- zinc-blende Si0.5Ge0.5 (space group F-43m), Ga-on-Si substitution adjacent to H at an interstitial site, an ordered alloy, charge 0, Cs symmetry, atom: the defect's H, with 1 Ge and 1 Ga as neighbours: r2SCAN bond angle θ(Ge-H-Ga) 167 degrees